1. ordered In0.5Al0.5P0.5Sb0.5 (P3m1, No. 156), neutral Sb-on-In antisite defect, 36-atom host supercell: r2SCAN electronic DOS in a window of about ±0.4 eV centered on the Fermi energy 0.095 states/eV per atom
2. ThFe2Si2 (I4/mmm), (100) surface, 8.0 Å film: r2SCAN (remark: doubtful: it includes the strain energy of another functional's geometry) E_surf 2.30 J m⁻²
3. TiIr2Ga (I4/mmm, No. 139): r²SCAN+SOC theoretical bandgap 0.00 eV
4. Hf2GeSb (R3m, No. 160): PBEsol electronic DOS in a window of about ±0.4 eV centered on the Fermi energy 0.512 states/eV per atom
5. (10-11) Ni2AuSn2Sb2 surface (R-3m, No. 166), 3.7-Å-thick slab: PBEsol+DMFT highest long-lived on-site d-electron moment in the paramagnetic (PM) phase 0.063 μ_B, maximum instantaneous local moment of a d shell 0.949 μ_B, m*/m_band 1.148
6. ordered WS1.5Se0.5 (P21/m, No. 11): rev-vdW-DF2 average interlayer spacing 6.319 Å
7. Sc2Mo2C3 (P-1, No. 2): HSE06 volume per atom 12.8 A^3/atom
8. (100) PtAu surface (Cmmm, No. 65), 5.6-Å-thick slab: r2SCAN mean distance to the closest neighbouring atom 2.640 Å, separation of the film's two opposite outermost atomic planes 4.227 Å, smallest interatomic separation 2.587 Å